DFT results

Crystal	Space group	System	Method	Remark	Computed bandgap [eV]	expt.
orthorhombic PtSi	Pmmn, no. 59	-	hybrid DFT (HSE06)	-	0.00	PtSi (phase not stated): band gap 0 eV (metallic, no gap)
tetragonal LiAgAl₂Se₄	I-4, no. 82	lattice fixed to that of LiAgGa₂Se₄	HISS	-	3.64	-
monoclinic TaMo₂Se₆	Cm, no. 8	under biaxial strain of -2.4% in the (001) plane	OFR2	-	0.00	-
Ta5Nb4	Fmmm	-1.5% uniaxial strain along [010]	DFT (r2SCAN)	-	0.00	-
orthorhombic ZrTeF₂	Pmmn, no. 59	-	B1WC	-	1.11	-
monoclinic In₃BN₂Sb₂	Pm, no. 6	-	HSE06+D3(BJ)	-	0.00	-
MgCd2Cu2O5	Cm	-	hybrid DFT (HSE06)	not the ground state; doubtful	1.69	-
Li2SiTeO6	R3	-	hybrid DFT (HSE06)	-	5.74	-
monoclinic In₂PbCl₂Br₂	C2/m, no. 12	under biaxial strain of -2.4% in the (001) plane	DD-r²SCANH	-	2.90	-
monoclinic C₆H₆BrNO	P2₁, no. 4	-	DFT (LDA)	-	3.36	-
orthorhombic CsPo	Pbam, no. 55	-	DFT (PBEsol)	-	0.75	-
BaCrS2	P4/nmm	spins up-up-down-down	hybrid DFT (HSE06)	-	1.53	-